* TaVN [Cm]: DFT (PBEsol) cell volume per atom 11.8 A^3/atom
* Sn2PbP2Se6 [P-3]: DFT (PBEsol) cell volume per atom 27.1 A^3/atom
* Zn3Cd3S4Se2 [P1]: HSE06 hybrid DFT cell volume per atom 23.7 A^3/atom
* Sn4BiAsP [P21/m]: MACE-MPA-0 (machine-learned potential) (remark: doubtful: it relaxed to a cell whose proportions differ from the given one's by over 8%) cell volume per atom 26.9 A^3/atom
* ZrTa2WC4 [C2/m]: PET-OMat-S (machine-learned potential) cell volume per atom 11.4 A^3/atom
* Ba6Sn3AlIn2 [Cm]: r2SCAN meta-GGA cell volume per atom 46.1 A^3/atom
* InAl4AsSb4 [Imm2]: DFT (PBEsol) cell volume per atom 29.0 A^3/atom
* nickel phosphorus triselenide [R-3]: rev-vdW-DF2 (remark: not the ground state) cell volume per atom 20.6 A^3/atom
* KRb3Cu2Au2Cl4Br8 [P-4m2]: HSE06 hybrid DFT cell volume per atom 31.7 A^3/atom
* InGeI3 [Cmcm]: HSE06 hybrid DFT cell volume per atom 37.2 A^3/atom
* Sc3Pt2Al [Immm]: PET-OMat-S (machine-learned potential) cell volume per atom 19.2 A^3/atom
* CdHg3Se3S [R3m]: Stillinger-Weber (force field) cell volume per atom 27.3 A^3/atom
* Au6InBi5 [R32]: DFT (PBEsol) cell volume per atom 24.6 A^3/atom
* RuOs3P2O10 [C2/m]: r2SCAN meta-GGA cell volume per atom 11.6 A^3/atom
* Sc2In2GaN5 [C2/m]: SevenNet-l3i5 (machine-learned potential) cell volume per atom 11.9 A^3/atom
* KNaTa2O6 [P4/mmm]: DFT (PBEsol) cell volume per atom 12.4 A^3/atom